Task: estimate the transition-state theory on rev-vdW-DF2//r2SCAN+rVV10 (no better than guessing on published processes) result for the initial uptake of bis(tert-butylimido)bis(dimethylamido)molybdenum after the inhibitor aniline (100 Pa; a full layer wherever it stays) on uncovered TiN(100) compared with amorphous Al₂O₃ having an OH density of 7.2 nm⁻² (P_prec = 10 Pa) (remark: this method missed its lab check on sticking probabilities; first steps on ideal surfaces, not a film's selectivity; one patch of a glass that a learned potential made; the slab has a lower form; this approach missed its lab check on selectivity; uptake on TiN(100) may be too low).
Answer: log10 of the uptake rate on TiN(100) over that on Al2O3 (150 °C) -72.9